DFT results

compound; space group; case; lab value; method; remark; result
CuNi2; C2/c, #15; (001)-oriented surface, 6.1 Å thick; -; HSEsol; doubtful: the cells may be in different spin or electronic states, so their differences needn't come from the stated change; magnetic moment 0.59 Bohr magnetons per atom
WC-type zirconium monotelluride; -; Ta on the Zr site (TaZr), 1/18 substitution; -; r2SCAN; -; substitution energy E_sub 2.49 eV
calcium stannate; -; (110)-oriented film, ~12 Å thick, indexed on the ordered crystal's axes, outermost Ca replaced by Pb; -; HSE06; -; CBM depth below vacuum 3.30 eV
Cu5La; F-43m, #216; -; -; r2SCAN; -; density of states within about 0.4 eV of the Fermi energy 0.455 states/eV per atom
CaSrNaKBr6; R3, #146; -; -; mTASK; doubtful; directionally averaged hole effective mass (harmonic mean) 1.623 mₑ
Cd3Mg3SeSTe4; Cm, #8; -; -; PBEsol; -; ΔHf -0.71 eV/atom
Ni4Fe2AlMgC2; I4/mmm, #139; -; -; WC; -; calculated band gap 0.00 eV
Y4LaSe5; R-3m, #166; (11-20)-oriented surface, 8.1 Å thick; -; r2SCAN; -; surface energy γ 0.95 J/m²
cobalt; Fm-3m, #225; (111)-oriented surface, 6.0 Å thick; Co (Fm-3m): mean surface energy = 2.282 J/m² (high temperature, near melting point); LDA; doubtful: it includes the strain energy of another functional's geometry; surface energy γ 2.76 J/m²
Al2La8Ge; C2/m, #12; -; -; PET-OMAD-S (machine-learned potential); -; ΔHf -0.37 eV/atom
Cd5B3O9Cl; Cm, #8; neutral vacancy on the B sublattice (VB) (site 2 of 2), 36 atoms per supercell, pure elements as reference; -; HSE06; -; E_f 8.63 eV
AgScRb2F6; R-3, #148; -; -; PBEsol; -; ΔHf -2.93 eV/atom
Pt2Nb3Zr3; R32, #155; -; -; r2SCAN; -; density of states within about 0.4 eV of the Fermi energy 0.715 states/eV per atom
Mo2Ta2Se7Te; Pm, #6; -; -; HSE06; -; density of states within about 0.4 eV of the Fermi energy 0.405 states/eV per atom
ZnCo2Y3; P4/mmm, #123; -; -; PBEsol+DMFT; -; "long-time d-shell moment in the paramagnet (maximum over sites) 0.421 μ_B; max. instantaneous d moment 1.497 μ_B; quasiparticle mass enhancement 1.703"
Cu3Sr2O5; Cmmm, #65; (100)-oriented surface, 3.9 Å thick; -; HISS; -; electron work function 4.48 eV
Zn6Nb2Ti; P6/mmm, #191; (10-10)-oriented surface, 12.6 Å thick; -; TM; doubtful: it includes the strain energy of another functional's geometry; surface energy γ 2.14 J/m²
Sc2TiVO6; R3; Hf substituting for Sc (site 2 of 2), 25% Hf; -; LDA+U; "not the ground state; doubtful"; "net spin magnetisation per cell 5 μ_B; largest on-site spin moment 2.052 μ_B"
CuPdSrGe2; I-4m2, #119; -; -; LDA; doubtful: it includes the strain energy of another functional's geometry; ΔHf -0.57 eV/atom
NiPt2Mg; I4/mmm, #139; -; -; PBEsol; -; "C12 167.0 GPa; C13 149.5 GPa; C33 231.7 GPa; C44 96.41 GPa; largest on-site spin moment 0.729 μ_B; Poisson's ratio (Voigt–Reuss–Hill average) 0.320"
Sn3Pt2; R-3c, #167; (10-11)-oriented surface, 11.1 Å thick; -; r2SCAN; -; electron work function 4.42 eV
In2MnS2Se2; Cm, #8; -; -; HSE06; doubtful; "density of states within about 0.4 eV of the Fermi energy 0.025 states/eV per atom; largest on-site spin moment 4.416 μ_B"
PdBaP; P2_13, #198; B on the P site (BP), 1/16 substitution; -; r2SCAN; -; density of states within about 0.4 eV of the Fermi energy 0.407 states/eV per atom
Zn5AuY2; P2_1/m, #11; neutral Y antisite on the Au site (YAu), 32 atoms per supercell; -; r2SCAN; -; "mean outward displacement of first-shell atoms from the defect site 0.119 Å; max. displacement of host atoms 0.537 Å"